Computed values

compound, system, theory, remark, result
gaseous LaH(tBu)2, name: bis(tert-butyl)hydridolanthanum, G0W0@ωB97X-D3(BJ)//ωB97X-D3(BJ), not checked against measurements, "vertical ionization energy from occupied level 7 (counted from the HOMO, degenerate levels as one) 13.8 eV; vertical ionization energy from occupied level 8 (counted from the HOMO, degenerate levels as one) 14.9 eV; vertical ionization energy from occupied level 9 (counted from the HOMO, degenerate levels as one) 15.2 eV; vertical ionization energy from occupied level 10 (counted from the HOMO, degenerate levels as one) 17.6 eV; vertical ionization energy from occupied level 11 (counted from the HOMO, degenerate levels as one) 22.2 eV; vertical ionization energy from occupied level 12 (counted from the HOMO, degenerate levels as one) 24.0 eV"
gaseous RuH(hfac)(CO)2, name: dicarbonyl(hexafluoroacetylacetonato)hydridoruthenium, G0W0@ωB97X-D3(BJ)//ωB97X-D3(BJ), not checked against measurements, "vertical ionization energy from occupied level 7 (counted from the HOMO, degenerate levels as one) 14.4 eV; vertical ionization energy from occupied level 8 (counted from the HOMO, degenerate levels as one) 14.9 eV; vertical ionization energy from occupied level 9 (counted from the HOMO, degenerate levels as one) 15.0 eV; vertical ionization energy from occupied level 10 (counted from the HOMO, degenerate levels as one) 15.5 eV; vertical ionization energy from occupied level 11 (counted from the HOMO, degenerate levels as one) 15.6 eV; vertical ionization energy from occupied level 12 (counted from the HOMO, degenerate levels as one) 15.8 eV"
gaseous WOBr2, name: dibromooxotungsten, G0W0@ωB97X-D3(BJ)//ωB97X-D3(BJ), not checked against measurements; a ground state's spin is unsure, "vertical ionization energy from occupied level 7 (counted from the HOMO, degenerate levels as one) 12.1 eV; vertical ionization energy from occupied level 8 (counted from the HOMO, degenerate levels as one) 12.3 eV; vertical ionization energy from occupied level 9 (counted from the HOMO, degenerate levels as one) 13.4 eV; vertical ionization energy from occupied level 10 (counted from the HOMO, degenerate levels as one) 13.9 eV; vertical ionization energy from occupied level 11 (counted from the HOMO, degenerate levels as one) 14.3 eV; vertical ionization energy from occupied level 12 (counted from the HOMO, degenerate levels as one) 14.3 eV"
gaseous P(iPr)3, name: triisopropylphosphine, G0W0@ωB97X-D3(BJ)//ωB97X-D3(BJ), -, "vertical ionization energy from occupied level 7 (counted from the HOMO, degenerate levels as one) 14.2 eV; vertical ionization energy from occupied level 8 (counted from the HOMO, degenerate levels as one) 14.8 eV; vertical ionization energy from occupied level 9 (counted from the HOMO, degenerate levels as one) 15.4 eV; vertical ionization energy from occupied level 10 (counted from the HOMO, degenerate levels as one) 15.9 eV; vertical ionization energy from occupied level 11 (counted from the HOMO, degenerate levels as one) 17.0 eV; vertical ionization energy from occupied level 12 (counted from the HOMO, degenerate levels as one) 19.2 eV"
gaseous SeHEt, name: ethylhydridoselenium, G0W0@ωB97X-D3(BJ)//ωB97X-D3(BJ), -, "vertical ionization energy from occupied level 7 (counted from the HOMO, degenerate levels as one) 16.1 eV"
gaseous IrH(CO), name: carbonylhydridoiridium, G0W0@ωB97X-D3(BJ)//ωB97X-D3(BJ), not checked against measurements, "vertical ionization energy from occupied level 7 (counted from the HOMO, degenerate levels as one) 16.2 eV; vertical ionization energy from occupied level 8 (counted from the HOMO, degenerate levels as one) 19.0 eV; vertical ionization energy from occupied level 9 (counted from the HOMO, degenerate levels as one) 34.1 eV"
gaseous HfCl4(PMe3), name: tetrachloro(trimethylphosphine)hafnium, G0W0@ωB97X-D3(BJ)//ωB97X-D3(BJ), not checked against measurements, "vertical ionization energy from occupied level 7 (counted from the HOMO, degenerate levels as one) 12.9 eV; vertical ionization energy from occupied level 8 (counted from the HOMO, degenerate levels as one) 13.7 eV; vertical ionization energy from occupied level 9 (counted from the HOMO, degenerate levels as one) 14.5 eV; vertical ionization energy from occupied level 10 (counted from the HOMO, degenerate levels as one) 15.0 eV; vertical ionization energy from occupied level 11 (counted from the HOMO, degenerate levels as one) 15.7 eV; vertical ionization energy from occupied level 12 (counted from the HOMO, degenerate levels as one) 16.1 eV"
gaseous Hf(NH2)(NMe2)2, name: amidobis(dimethylamido)hafnium, G0W0@ωB97X-D3(BJ)//ωB97X-D3(BJ), not checked against measurements, "vertical ionization energy from occupied level 7 (counted from the HOMO, degenerate levels as one) 12.7 eV; vertical ionization energy from occupied level 8 (counted from the HOMO, degenerate levels as one) 12.9 eV; vertical ionization energy from occupied level 9 (counted from the HOMO, degenerate levels as one) 13.2 eV; vertical ionization energy from occupied level 10 (counted from the HOMO, degenerate levels as one) 13.8 eV; vertical ionization energy from occupied level 11 (counted from the HOMO, degenerate levels as one) 15.0 eV; vertical ionization energy from occupied level 12 (counted from the HOMO, degenerate levels as one) 15.3 eV"
gaseous Se(SiH3)2, name: bis(silyl)selenium, G0W0@ωB97X-D3(BJ)//ωB97X-D3(BJ), -, "vertical ionization energy from occupied level 7 (counted from the HOMO, degenerate levels as one) 18.2 eV"